Calculated properties

With PET-MAD-S 1.6 (machine-learned potential), we obtain for a Si_As center in NaCl-type tin arsenide (on 1 of 16 sublattice sites) a substitution energy E_sub of 0.97 eV.

Calculations on orthorhombic Al2In2P3As (Pmm2, orthorhombic) with LDA yield an average volume per atom of 22.9 Å3/atom.

With Stillinger-Weber (force field), we obtain for monoclinic Zn2HgCd2Se3S2 (Cm, monoclinic) an average volume per atom of 24.5 Å3/atom.

With MACE-MPA-0 (machine-learned potential), we obtain for orthorhombic Al2Ni3Be (Cmmm, orthorhombic) a K_0 of 173 GPa.

With r2SCAN, we obtain for a neutral V_Al center (next to 9 Al and 5 Ru) in tetragonal Al3Ru2 (I4/mmm, tetragonal) (25-atom cell, Al-rich growth conditions) a formation energy of 3.28 eV.

Calculations on a Ge_Sb center in rhombohedral GaAlSbBi (R3m, rhombohedral) (on 1 of 7 sublattice sites) with MACE-MPA-0+D3(BJ) (machine-learned potential) yield a substitution energy E_sub of 0.56 eV.

Calculations on N substituting for O (next to 1 Ge) in Hf2GeSiO8 (I-4) (12.5% N) with r2SCAN yield a total spin moment per cell of 1 μ_B and a largest on-site spin moment of 0.579 μ_B.

Calculations on a neutral H_i center in diamond-cubic germanium (supercell size: 32 atoms, reference: pure elements) with PBEsol yield a formation energy of 1.50 eV.